According to HSE06, Y2WN4 (#62) has a computed minimum direct energy gap of 3.40 eV, a computed fundamental gap including spin–orbit effects of 3.19 eV, a D_calc of 6.47 g/cc and a decomposition energy ΔE_d (compound minus competing phases) of -70 meV/atom.
According to HSE06+D3, Cs2MgGeTe4 (#121) has a computed minimum direct energy gap of 1.94 eV, a computed fundamental gap including spin–orbit effects of 1.22 eV, a D_calc of 5.13 g/cc and a decomposition energy ΔE_d (compound minus competing phases) of -5 meV/atom.
According to r2SCAN+rVV10, NaAl3As2Te2 (#115) has a computed minimum direct energy gap of 1.64 eV.
At the HSE06 level, BiNb9O25 (#82) shows a computed minimum direct energy gap of 3.10 eV.